DFT results

[transition-state theory on rev-vdW-DF2//r²SCAN+rVV10] amorphous Ta2O5 surface bearing 4.7 OH groups per nm², reaction [C6H5N]H* + Ru(EtCp)2 → [C6H5N]Ru(EtCp)* + EtCpH (Ru(EtCp)2 = bis(ethylcyclopentadienyl)ruthenium) at a full inhibitor layer of aniline (bound by aniline + OH* → C6H6N* + H2O; 3.9 per nm²), 1.27 nm² cell, gas at 10 Pa (remark: not checked against measurements; a higher saddle may lie on the way; a spectator ligand has slipped on or left its metal; an unconfirmed saddle; one patch of a glass that a learned potential made; the separated products may be too high; the slab has a lower form; with estimated vibrations): log10 of the net rate per site in s⁻¹, ignoring competing reactions (150 °C) = -40.8, log10 of the net rate per site in s⁻¹, ignoring competing reactions (250 °C) = -33.5, log10 of the net rate per site in s⁻¹, ignoring competing reactions (350 °C) = -28.5
[transition-state theory on rev-vdW-DF2//r²SCAN+rVV10] amorphous Si3N4 with 4.3 NH2 and 4.3 NH per nm², reaction N-H* + Hf(NMe2)4 → N-Hf(NMe2)3* + HNMe2 (Hf(NMe2)4 = tetrakis(dimethylamido)hafnium) at a full inhibitor layer of hexafluoroacetylacetone (enol) (bound by Hhfac + NH2* → C5HO2F6* + NH3; 1.7 per nm²), less one molecule per cell,, 1.16 nm² cell, gas at 10 Pa (remark: not checked against measurements; its edge-sharing tetrahedra may be unusually reactive; one patch of a glass that a learned potential made; the slab has a lower form; with estimated vibrations): log10 of the net rate per site in s⁻¹, ignoring competing reactions (150 °C) = -1.1, log10 of the net rate per site in s⁻¹, ignoring competing reactions (250 °C) = -1.7, log10 of the net rate per site in s⁻¹, ignoring competing reactions (350 °C) = -2.2